Calculated properties

| Formula | Symmetry | Functional | Remark | Mixing enthalpy with respect to P42/mnm AlN and P42/mnm ScN [meV atom⁻¹] |
|---|---|---|---|---|
| ScAlN2 | Cmmm | DFT (LDA) | doubtful: the cell and its end members may not have kept one structure | 91.94 |